Calculated properties

| compound | symmetry | case | theory | remark | result |
|---|---|---|---|---|---|
| InS3Sb | P21/m, no. 11 | - | r²SCAN+rVV10 | - | energy of formation -0.5 eV/atom |
| Ni2NbGa | P63/mmc | (11-22) surface | DFT-r2SCAN | - | surface energy 2.5 J/m2 |
| Al3C3Ti | P63/mmc, no. 194 | wavelength: 633, thickness: 10 | DFT-r2SCAN | - | redness a* 4; yellowness b* 4; chroma C* 6; share of sunlight that a flat surface absorbs 63 %; transmittance of daylight through a film 10 nm thick 57 %; width of the hyperbolic range of photon energy 0.90 eV |
| Li2Pd3Au7 | Fmmm | - | the Boltzmann equation for a metal (on r²SCAN's electron-phonon coupling, with PBEsol's spin-orbit correction) | - | mean free path of electrons at 300 K in r2SCAN, with any correction for spin-orbit coupling 20.7 nm; phonon-limited resistivity at 300 K 6.72 μΩ cm; resistivity at 300 K of a square wire 8 nm wide in r2SCAN, with any correction for spin-orbit coupling 15.7 μΩ cm; Drude lifetime of the electrons at 300 K in r2SCAN, with any correction for spin-orbit coupling 24.6 fs; ratio of the highest to the lowest resistivity by direction in r2SCAN, with any correction for spin-orbit coupling 1.46; phonon-limited resistivity at 300 K along the best direction in r2SCAN, with any correction for spin-orbit coupling 6.00 μΩ cm |
| CrVO4-type indium phosphate | Cmcm, no. 63 | - | the Bethe-Salpeter equation for an X-ray absorption spectrum (on r²SCAN's bands) | at one of O's 2 sites | cross-section at the first peak of the O K edge by the Bethe-Salpeter equation 2.47 Mb |
| AgNdO2 | R-3m, no. 166 | - | DFT-r2SCAN | - | volume 19 Å³/atom |
| Ag6SnZn | Amm2, no. 38 | - | DFT-r2SCAN | - | plasma energy in r2SCAN 7.26 eV; resistivity at 300 K of a square wire 8 nm wide in r2SCAN 16.6 μΩ cm; phonon-limited resistivity at 77 K by Ziman's formula in r2SCAN 1.88 μΩ cm; Drude lifetime of the electrons at 300 K in r2SCAN 10.6 fs; rise of the phonon-limited resistivity with temperature at 300 K in r2SCAN 0.342 % per K; ratio of the highest to the lowest resistivity by direction in r2SCAN 1.32 |
| hexagonal Mn3Sn | - | - | DFT-r2SCAN | - | net moment 0.0 μB/atom |
| CuO4Tm2 | P21/c, no. 14 | - | r²SCAN+U | 4f levels left out | theoretical least direct gap 1.75 eV |
| BiBrCaSe2 | C2/m, no. 12 | - | DFT-r2SCAN | - | volume 31 Å³/atom |
| chalcopyrite As2BeSn | - | - | DFT-r2SCAN | - | bulk modulus 68 GPa |
| β-NaFeO2-type zinc germanium nitride | - | - | DFT-r2SCAN | - | electronic permittivity by r2SCAN 5.49 |
| Ga2InPd7 | I4/mmm, no. 139 | - | Meep, on r²SCAN+rVV10 | - | contrast of the mask's dense lines 95.8 %; mask's difference in best focus between two pitches 10.0 nm |
| O12OsY6(21-31) slab | R-3, no. 148 | - | DFT-r2SCAN | - | surface energy 1.0 J/m2 |
| STlZr3 | Cmcm, no. 63 | - | DFT-r2SCAN | - | density 7.97 g/cm³; energy above competing phases 9 meV/atom; cohesive energy 5.27 eV/atom; states at Fermi level 0.66 per eV per atom |
| scheelite-type lithium samarium molybdate | I-4, no. 82 | - | DFT-HSE06 | 4f levels left out | theoretical band gap 4.8 eV |
| ReTe2 | P-1 | - | r²SCAN+rVV10 | - | energy of formation -0.1 eV/atom |
| cubic perovskite lead titanate | - | - | r²SCAN+rVV10 | - | net moment 0.0 μB/atom |
| lithium dichromate | C2/c, no. 15 | - | DFT-r2SCAN | - | density 2.68 g/cm³; energy above competing phases -7 meV/atom; cohesive energy 4.71 eV/atom |
| AgGaMgSe3 | Cc, no. 9 | - | an optimally tuned hybrid with spin-orbit coupling | - | theoretical band gap 2.4 eV |
| B2Cu2S3Se | C2, no. 5 | - | r²SCAN+rVV10 | - | energy of formation -0.4 eV/atom |
| Ru7W | P-6m2, no. 187 | - | Eliashberg theory (on r²SCAN's linear response, with PBEsol's spin-orbit correction) | - | Sommerfeld coefficient γ in r2SCAN, with any correction for spin-orbit coupling 23.56 mJ/(mol K²); superconducting temperature by anisotropic Eliashberg theory in r2SCAN, with any correction for spin-orbit coupling 1.8 K; electron-phonon coupling λ 0.50; superconducting temperature by isotropic Eliashberg theory in r2SCAN, with any correction for spin-orbit coupling 1.7 K; spread of the superconducting gap over the Fermi surface in r2SCAN, with any correction for spin-orbit coupling 46 %; London penetration depth without defects in r2SCAN, with any correction for spin-orbit coupling 42 nm |
| MgPd2Pt5(116) slab | I4/mmm, no. 139 | - | r²SCAN+rVV10 | - | surface energy 2.2 J/m2 |
| Hg2In5Te2(311) slab | Cmce, no. 64 | - | r²SCAN+rVV10 | perhaps lowered by a distortion | surface energy 0.4 J/m2 |